First-principles data

[transition-state theory on rev-vdW-DF2//r2SCAN+rVV10] β-Si3N4(0001) with 6.0 OH and 6.0 NH per nm², carrying the product of O-H* + MoOF4 → O-MoOF3* + HF, reaction MoOF3* + H2 → MoHF3(OH)*, 1.50 nm² cell, gas at 10 Pa (remark: not checked against measurements; the precursor's own reaction is doubtful; the product can fall back, so it assumes a further step that takes 1 s; the slab has a lower form; with estimated vibrations): log₁₀ of the net reaction rate per surface site (s⁻¹) at 150 °C, side reactions ignored = -25.9, log₁₀ of the net reaction rate per surface site (s⁻¹) at 250 °C, side reactions ignored = -23.1, log₁₀ of the net reaction rate per surface site (s⁻¹) at 350 °C, side reactions ignored = -21.3, log₁₀ of the net reaction rate per surface site (s⁻¹) at 450 °C, side reactions ignored = -20.0